## ZnSnBiSb [Cc, no. 9]
GGA-PBEsol results
E_f: 0.04 eV per atom

## NaCaNi4In4 [P-1, no. 2]
GGA-PBEsol results
E_f: -0.12 eV per atom

## TiMnRuSn [F-43m, no. 216]
GGA-PBEsol results
E_f: -0.35 eV per atom

## W3Si5Ge [C2, no. 5]
PET-OMAD-S (machine-learned potential) results
E_f: -0.31 eV per atom

## VCo3Se4 [P-43m, no. 215]
r2SCAN meta-GGA results
E_f: -0.33 eV per atom

## Ti2WMn3 [P4/mmm, no. 123]
SevenNet-l3i5 (machine-learned potential) results
E_f: -0.22 eV per atom

## HfFeIrGa [F-43m]
r2SCAN meta-GGA results
remark: doubtful
E_f: -0.53 eV per atom

## Ba2Au2Sn [Immm, no. 71]
DFT-LDA results
E_f: -0.76 eV per atom

## Ta3Ti2V2C7 [R-3m]
r2SCAN+SOC results
remark: doubtful: it includes the strain energy of another functional's geometry
E_f: -0.78 eV per atom

## NbSn2S6 [C2/m, no. 12]
rVV10 results
E_f: -0.67 eV per atom

## Y4InSe2S [I4/mmm, no. 139]
r2SCAN meta-GGA results
E_f: -1.74 eV per atom

## Zn2Sn2PSb3 [C2]
vdW-DF3-opt1 results
remark: doubtful: it includes the strain energy of another functional's geometry
E_f: -0.05 eV per atom